Formula & Symmetry & Method & Theoretical bandgap [eV] \\
\hline
Cs2K4S3 & P6322 & DFT (r2SCAN) & 2.88 \\
AcRu2As2 & I4/mmm & r2SCAN+rVV10 & 0.00 \\
NaGaH4 & I-4 & hybrid DFT (HSE06) & 5.93 \\
CaSiF6 & R-3m & r2SCAN0 & 11.60 \\